ordered Mg0.4Cd0.6Se (I-4m2, No. 119) was studied in r2SCAN+rVV10, where its rate of change of the top mode's frequency with pressure equals 6.1 cm-1/GPa, its Grüneisen parameter of the highest-frequency mode equals 1.01, its lowest Grüneisen parameter among modes from 50 cm-1 upward equals -2.1 and its volumetric elastic modulus equals 53 GPa. Within r2SCAN + spin-orbit coupling, holes in BaSnGeO5 (C2/c) is found to have a S at carrier concentration 1e+18 cm⁻³ and T = 900 K of 794 μV/K, a S at carrier concentration 1e+19 cm⁻³ and T = 900 K of 596 μV/K, a S at carrier concentration 1e+20 cm⁻³ and T = 900 K of 398 μV/K and a S at carrier concentration 1e+21 cm⁻³ and T = 900 K of 199 μV/K. half-Heusler YNiBi (F-43m) was studied in DFT (r2SCAN), where its dimensionless Fröhlich coupling strength for electrons equals 0.149, its polaronic binding energy of a conduction electron equals 3.5 meV, its Fröhlich polaron coupling constant for holes equals 0.083, its hole-polaron binding energy Eb equals 1.9 meV, its polaron effective mass mp* (holes) equals 0.29 m_e and its average ħω_LO equals 24 meV. BiOS (I4/mmm, No. 139) was studied in r2SCAN and r2SCAN+rVV10, where its static dielectric constant ε0 equals 56. MgAu2F8 (P21/c) was studied in DFT (r2SCAN), where its highest longitudinal-optic (LO) polar mode frequency equals 660 cm⁻¹. BiInS3 (P21/m) was studied in r2SCAN+rVV10, where its lattice vibrational free energy at 50 K equals 30 meV atom⁻¹, its lattice vibrational free energy at 100 K equals 25 meV atom⁻¹, its lattice vibrational free energy at 200 K equals 4 meV atom⁻¹, its lattice vibrational free energy at 298 K equals -28 meV atom⁻¹, its lattice vibrational free energy at 600 K equals -169 meV atom⁻¹ and its lattice vibrational free energy at 1000 K equals -416 meV atom⁻¹. Holes in delta′-niobium nitride (P63/mmc, No. 194) was studied in r2SCAN + spin-orbit coupling (remark: The undoped crystal's own electrons and holes change the coefficient by 10 μV/K or more up to 10²¹ per cm³ at 300 K, up to 10²¹ at 600 K and up to 10²¹ at 900 K, and the second set's often at heavier doping and lower temperature too. Those values hang on the overlap, and on giving electrons and holes the same relaxation time. r2SCAN can close a real gap. HSE06 gives these bands no gap), where its S at carrier concentration 1e+18 cm⁻³ and T = 600 K equals 12 μV/K, its S at carrier concentration 1e+19 cm⁻³ and T = 600 K equals 12 μV/K, its S at carrier concentration 1e+20 cm⁻³ and T = 600 K equals 12 μV/K and its S at carrier concentration 1e+21 cm⁻³ and T = 600 K equals 14 μV/K. Bi3(TeO6)(BO3) (P63, No. 173) (calculated at 300 K) was studied in DFT (r2SCAN), where its phonon thermal conductivity in the a direction inside one 100 nm grain equals 1.4 W m⁻¹ K⁻¹, its intragrain lattice thermal conductivity along b for a grain size of 100 nm equals 1.4 W m⁻¹ K⁻¹ and its intragrain lattice thermal conductivity along c for a grain size of 100 nm equals 1.9 W m⁻¹ K⁻¹.